Simulation summary

- CuBiO<sub>3</sub> (P2<sub>1</sub>/c, no. 14): DFT (r2SCAN) CBM effective mass 1.80 m0
- SnAgP<sub>14</sub> (Pnma, no. 62): DFT (r2SCAN) average partial charge on silver by Bader partitioning 0.25 e, average partial charge on tin by Bader partitioning 0.80 e, average partial charge on phosphorus by Bader partitioning -0.07 e
- Al<sub>15</sub>Fe<sub>9</sub>O<sub>32</sub> (C2, no. 5): r2SCAN+U linear pressure coefficient of E<sub>g</sub> -7.8 meV/GPa, theoretical derivative of the band gap with respect to ln V 1.59 eV, d ln M/d ln V 0.07, K 204 GPa
- C3H3MnNaO6 (P213): r2SCAN+U+rVV10 shifted to the HSE06 gap threshold energy for direct absorption of 10 per micrometer 6.66 eV, α<sub>direct</sub> at λ = 589 nm 0.00 per μm, photovoltaic efficiency limit of a 0.5 μm film from direct optical transitions 0.0 %
- Cs4Pb9 (P21/c): DFT (r2SCAN) E<sub>f</sub> -0.33 eV atom⁻¹
- CoGaAlO4 (P4122): r2SCAN+U m<sub>e</sub>* (∥ ab) 0.36 m0, m<sub>e</sub>* along c 0.37 m0
- Y4Co3Ga (Pmm2): DFT (r2SCAN) elastic stiffness C11 85.8 GPa, elastic stiffness C12 58.3 GPa, elastic stiffness C13 55.8 GPa, elastic stiffness C22 86.8 GPa, elastic stiffness C23 49.2 GPa, elastic stiffness C33 68.7 GPa
- CaAgC<sub>2</sub>O<sub>6</sub> (C2/c, no. 15): DFT (r2SCAN) closest C–O contact distance 1.28 Å, closest Ag–O contact distance 2.15 Å, closest Ca–O contact distance 2.30 Å
- CrMgCaO<sub>4</sub>F (C2/c, no. 15): r2SCAN+U shifted to the HSE06 gap n(589 nm, E ⊥ ab) 1.89, n<sub>a</sub>(589 nm) 1.93, RI at 589 nm (along b) 1.96
- Cr<sub>3</sub>Na<sub>3</sub>SiS<sub>8</sub> (R-3m, no. 166): DFT (r2SCAN) CBM effective mass 0.89 m0
- C<sub>20</sub>H<sub>30</sub>N<sub>2</sub>O<sub>6</sub>P<sub>2</sub> (P-1, no. 2): r2SCAN+rVV10 shifted to the HSE06 gap refractive index at 589 nm for light polarized at 38° to b 1.54, refractive index at 589 nm in a direction 23° from the a axis 1.74, index of refraction at 589 nm for light polarized 52° from the c-axis 1.82
- Ru<sub>2</sub>CuBa<sub>3</sub>O<sub>9</sub> (P2<sub>1</sub>/m, no. 11): DFT (r2SCAN) B<sub>0</sub> 109 GPa
- AuCaSi (P6<sub>3</sub>/mmc, no. 194): DFT (r2SCAN) Au 5d electron count per atom (filled states) 9.6, centroid of the occupied Au 5d PDOS (E<sub>F</sub> = 0) -5.22 eV, Si 3p electron count per atom (filled states) 3.6, centroid of the occupied Si 3p PDOS (E<sub>F</sub> = 0) -2.44 eV
- Mg2InBi2 (P21/m): r2SCAN+rVV10 plasma energy ħω_p 3.74 eV, root-mean-square Fermi velocity 7.33 ×10⁵ m/s, resistivity–mean free path product (ρλ) 27.4 ×10⁻¹⁶ Ω m², smallest principal plasma frequency 3.28 eV, maximum plasma frequency 4.23 eV, resistivity–mean free path product along the best axis 22.2 ×10⁻¹⁶ Ω m²
- BeBiKF<sub>6</sub> (P2<sub>1</sub>/m, no. 11): r2SCAN + spin-orbit coupling valence-band spin-splitting energy 0.00 meV, linear spin-splitting coefficient for holes 0.00 eV Å, SOC-induced conduction-band spin splitting 0.00 meV, spin-splitting parameter α of the conduction band 0.00 eV Å
- ZnAg (Cmmm, no. 65): DFT (r2SCAN) hyperbolic spectral bandwidth Δ(ħω) 0.00 eV, mean imaginary part of the interband dielectric function from 800 to 2500 nm 7.7